Simulation summary

crystal	space group	theory	remark	highest optical phonon frequency at Γ [cm^-1]
LaCu5	F-43m, no. 216	HSE06	without LO-TO splitting	248